{"compound": "a free-standing (111) film of 6 cation layers cut from monoclinic (P21/c) Hf0.5Zr0.5O2", "system": "Hf and Zr in alternate planes, bare, doped with 1 Sr for Hf and 1 O vacancy per 49 Å² cell, dopants in the outermost cation layer", "method": "PBEsol on r²SCAN+rVV10 geometries", "remark": "the same calculation in r2SCAN+rVV10 missed its lab check", "segregation energy from the film center, negative if favorable [eV per Sr]": -2.007}